## F-Si-NH-Si-Cl dimer structure
Quantum ESPRESSO (PBE, equivalent core) results
ΔEB(Si 2p) of the right atom: 1.36 eV

## surface of Si–CH2–Si dimers terminated by H (left) and CH3 (right), strained by +0.5 percent
r²SCAN ΔSCF with a full core hole results
ΔEB(Si 2p) of the right atom: 0.61 eV